Computed values

Q: What does PBEsol give for AuSb2Sn (Cmmm)?
A: The electronic DOS in a window of about ±0.2 eV centered on the Fermi energy is 0.459 states/eV per atom and the average electron speed at the Fermi level is 9.376 10⁵ m/s.

Task: estimate the r2SCAN result for F6LiRbZn (P312) (uniaxial [0001] strain of +1.5%, laterally clamped) (remark: doubtful: the average over energy may be far from the value at the Fermi level itself, and can even change the other way).
Answer: electronic DOS in a window of about ±0.2 eV centered on the Fermi energy 1.145 states/eV per atom

Task: estimate the HSE06 result for MoSi4Ta2Ti (Pmm2).
Answer: electronic DOS in a window of about ±0.2 eV centered on the Fermi energy 0.318 states/eV per atom

Task: estimate the PBEsol result for Sr2IrCoSi2 (P-4m2).
Answer: electronic DOS in a window of about ±0.2 eV centered on the Fermi energy 0.548 states/eV per atom, isotropic shear modulus μ (Hill approximation) 33.24 GPa, VRH-averaged elastic modulus E 78.27 GPa, C11 140.3 GPa, C12 39.80 GPa and C13 20.07 GPa

Q: What does HSE06 give for AuC2CuV4 (P-6m2)?
A: The electronic DOS in a window of about ±0.2 eV centered on the Fermi energy is 0.550 states/eV per atom.

Task: estimate the MS-PBEl result for LaMn2AlGaC (P4mm).
Answer: electronic DOS in a window of about ±0.2 eV centered on the Fermi energy 0.475 states/eV per atom, spin polarization near the Fermi level -11.69 % and largest local magnetic moment (spin contribution) 1.322 Bohr magnetons

Task: estimate the LDA result for AuBa2CoN (P4/mmm) (at 4.5 GPa).
Answer: electronic DOS in a window of about ±0.2 eV centered on the Fermi energy 0.411 states/eV per atom

Q: What does r2SCAN give for AgCu4Ta (F-43m)?
A: The electronic DOS in a window of about ±0.2 eV centered on the Fermi energy is 0.248 states/eV per atom.

Q: What does LDA give for CV2 (P-3m1) ([0001], [1-100] shear strain component = +3.6%)?
A: The electronic DOS in a window of about ±0.2 eV centered on the Fermi energy is 0.537 states/eV per atom, the average electron speed at the Fermi level is 2.554 10⁵ m/s, the strain-induced change in total energy is -0.956 meV/atom and the shear stress is -0.663 GPa.

Task: estimate the HSE06 result for L12 NbRh3 (-3% equibiaxial strain in (111), other strain components zero).
Answer: electronic DOS in a window of about ±0.2 eV centered on the Fermi energy 0.338 states/eV per atom, average electron speed at the Fermi level 7.378 10⁵ m/s, strain-induced change in total energy 63.79 meV/atom and half-trace of the in-plane stress tensor (compression negative) -25.96 GPa

Task: estimate the LAK result for CaAuLi (Imm2).
Answer: electronic DOS in a window of about ±0.2 eV centered on the Fermi energy 0.439 states/eV per atom

Q: What does SG4 give for In5N4As (Imm2)?
A: The electronic DOS in a window of about ±0.2 eV centered on the Fermi energy is 0.101 states/eV per atom.

Task: estimate the vdW-DF-C09 result for Cu2Zn3 (R-3m) (fixed Pd2Zn3 cell).
Answer: electronic DOS in a window of about ±0.2 eV centered on the Fermi energy 0.229 states/eV per atom

Q: What does HSE06 give for Nb2NiV3 (R-3m)?
A: The electronic DOS in a window of about ±0.2 eV centered on the Fermi energy is 0.822 states/eV per atom.

Q: What does SOGGA11 give for Cu5Si (P-62m)?
A: The electronic DOS in a window of about ±0.2 eV centered on the Fermi energy is 0.353 states/eV per atom.

Task: estimate the LDA result for Pd4GeSi (P4/mmm) (remark: doubtful).
Answer: electronic DOS in a window of about ±0.2 eV centered on the Fermi energy 0.366 states/eV per atom

Task: estimate the AM05 result for AuIr3 (R-3m).
Answer: electronic DOS in a window of about ±0.2 eV centered on the Fermi energy 0.933 states/eV per atom and average electron speed at the Fermi level 5.143 10⁵ m/s

Q: What does OFR2 give for ordered In0.6Ga0.2Al0.2Sb (R3m)?
A: The electronic DOS in a window of about ±0.2 eV centered on the Fermi energy is 0.032 states/eV per atom.

Q: What does WC give for Laves phase Bi2Cs (remark: doubtful)?
A: The electronic DOS in a window of about ±0.2 eV centered on the Fermi energy is 0.736 states/eV per atom.

Task: estimate the HSEsol result for Al4PdRu3 (Pmmm).
Answer: electronic DOS in a window of about ±0.2 eV centered on the Fermi energy 0.229 states/eV per atom

Q: What does HSE06 give for Co3PtSi4 (R3) (fixed Co3NiSi4 cell)?
A: The electronic DOS in a window of about ±0.2 eV centered on the Fermi energy is 0.296 states/eV per atom.

Q: What does LDA (VWN) give for Sc2Te (I4/mmm)?
A: The electronic DOS in a window of about ±0.2 eV centered on the Fermi energy is 0.990 states/eV per atom.

Task: estimate the HSE12 result for B2Ru (Pmmn) ((010) in-plane biaxial strain of +0.5%).
Answer: electronic DOS in a window of about ±0.2 eV centered on the Fermi energy 0.106 states/eV per atom

Task: estimate the PBEsol result for hexagonal close-packed Ir ((11-20) in-plane biaxial strain of +1.2%).
Answer: electronic DOS in a window of about ±0.2 eV centered on the Fermi energy 1.183 states/eV per atom, average electron speed at the Fermi level 5.327 10⁵ m/s, strain-induced change in total energy 9.134 meV/atom and half-trace of the in-plane stress tensor (compression negative) 8.437 GPa

Task: estimate the vdW-DF3-opt2 result for Ba2FN2 (C2/c).
Answer: electronic DOS in a window of about ±0.2 eV centered on the Fermi energy 0.391 states/eV per atom

Task: estimate the HISS result for ordered Cs0.5K0.5TlPb (P4mm) (remark: doubtful).
Answer: electronic DOS in a window of about ±0.2 eV centered on the Fermi energy 0.200 states/eV per atom

Q: What does HSE06 give for TiPdAl (P63/mmc) (+2% biaxial strain in the (0001) plane)?
A: The electronic DOS in a window of about ±0.2 eV centered on the Fermi energy is 0.429 states/eV per atom.

Experimentally, unstrained CMn3Zn (cubic, Pm-3m) has an ordered moment of 1.6 μB (for Mn, ferromagnetic cubic phase, between 233 K and 380 K).
Q: What does HSE06 give for CMn3Zn (Pm-3m) ((110) in-plane biaxial strain of +2.4%)?
A: The electronic DOS in a window of about ±0.2 eV centered on the Fermi energy is 0.159 states/eV per atom, the spin polarization near the Fermi level is 24.62 %, the largest local magnetic moment (spin contribution) is 3.754 Bohr magnetons and the half-trace of the in-plane stress tensor (compression negative) is 5.380 GPa.

Q: What does PBEsol give for Nb2CSb (R-3m)?
A: The electronic DOS in a window of about ±0.2 eV centered on the Fermi energy is 0.689 states/eV per atom, the average electron speed at the Fermi level is 4.347 10⁵ m/s, the isotropic shear modulus μ (Hill approximation) is 50.91 GPa, the VRH-averaged elastic modulus E is 139.5 GPa, the C11 is 259.4 GPa and the C12 is 128.9 GPa.

Q: What does r2SCAN+rVV10 give for BaGa3Zn (I-4m2)?
A: The electronic DOS in a window of about ±0.2 eV centered on the Fermi energy is 0.328 states/eV per atom.

Task: estimate the rSCAN result for SSbSc2 (R3m).
Answer: electronic DOS in a window of about ±0.2 eV centered on the Fermi energy 0.642 states/eV per atom and average electron speed at the Fermi level 2.895 10⁵ m/s

Task: estimate the r2SCAN result for AlMgPt2 (I4/mmm) (fixed MgPt2In cell).
Answer: electronic DOS in a window of about ±0.2 eV centered on the Fermi energy 0.227 states/eV per atom and average electron speed at the Fermi level 10.86 10⁵ m/s